Compound	Functional	Remark	Result
the reaction Rh(C2H5)F5* → Rh(C2H4)F5* + H* on Rh(111)	rev-vdW-DF2	this method missed its lab check; further bonds break past the saddle	Ea from the adsorbed reactant 0.91 eV
NH2NH* → NH2N* + H* on Mo(321)	rev-vdW-DF2	this method missed its lab check	Ea from the adsorbed reactant 0.85 eV
CH3N* → CH3* + N* on Ru(10-15)	RPBE//rev-vdW-DF2	-	Ea from the adsorbed reactant 1.41 eV
the reaction SiClF3* → SiClF2* + F* on Si-terminated C49-TiSi2(021) (axes a < c < b)	RPBE//rev-vdW-DF2	DFT didn't follow the whole path; the reactant is unbound in this method, so this means little	Ea from the adsorbed reactant 0.86 eV
surface reaction SiBr2N(CH3)2_ads → N(CH3)2_ads + SiBr2_ads on tetragonal MoSi2(112), Si termination	optB88-vdW//rev-vdW-DF2	the same calculation in rev-vdW-DF2 missed its lab check	Ea from the adsorbed reactant 0.24 eV
surface step cyclo[C(CH2CH3)(SiI3)CHCHCHCH]* → cyclo[C(CH2CH3)(SiI2)CHCHCHCH]* + I* on the Ru/Si-terminated CsCl-type RuSi(110) surface	optB88-vdW//rev-vdW-DF2	the same calculation in rev-vdW-DF2 missed its lab check	Ea from the adsorbed reactant 0.37 eV; transition-state energy referenced to the vapour-phase reactant -1.10 eV
the reaction NiCl2* → NiCl* + Cl* on Al/Ni-terminated NiAl(110)	RPBE//rev-vdW-DF2	-	Ea from the adsorbed reactant 0.37 eV; transition-state energy referenced to the vapour-phase reactant -1.63 eV
CH3C(O)CHCCHC* → CH2C(O)CHCCHC* + H* on Ir(111)	optB88-vdW//rev-vdW-DF2	the same calculation in rev-vdW-DF2 missed its lab check	Ea from the adsorbed reactant 0.90 eV
SiClF* dissociation to SiF* and Cl* on NiSi(010) with mixed Ni/Si termination (indexed with b < a < c)	optB88-vdW//rev-vdW-DF2	the same calculation in rev-vdW-DF2 missed its lab check; the surface itself rearranges	Ea from the adsorbed reactant 0.41 eV
the reaction Ti(NH3)Br4* → TiBr4* + NH3* on N/Ti-terminated TiN(100)	r2SCAN+rVV10//rev-vdW-DF2	the same calculation in rev-vdW-DF2 missed its lab check; only an estimate, as no saddle converged	Ea from the adsorbed reactant 0.97 eV
dissociation of adsorbed MoO(NH)Cl2 into adsorbed MoONCl2 and H on Mo/N-terminated β-Mo2N(001)	rev-vdW-DF2	this method missed its lab check	Ea from the adsorbed reactant 1.19 eV
AlH(CH3)Br* → AlH(CH3)* + Br* on the Al-terminated Al3Ti(110) surface	rev-vdW-DF2	this method missed its lab check; the top lies below the separated reactants or products	Ea from the adsorbed reactant 0.11 eV; transition-state energy referenced to the vapour-phase reactant -1.73 eV
the reaction C2H5* → C2H4* + H* on N-terminated ε-TaN(10-11)	RPBE//rev-vdW-DF2	-	Ea from the adsorbed reactant 0.31 eV
dissociation of adsorbed CH3CH(C)CH3 into adsorbed CH3C(C)CH3 and an adsorbed H atom on Al-terminated γ-TiAl(110)	RPBE//rev-vdW-DF2	-	Ea from the adsorbed reactant 0.92 eV